Calculated properties

compound  system  method  remark  segregation energy from its most stable site in bulk Ru (negative if bound) (most stable site) [eV]
Ni in the core of a Σ7 (0001) twist GB in hexagonal close-packed Ru  with 0.75 solute atoms per square nanometre  DFT (r2SCAN)  this method missed its lab check  -0.38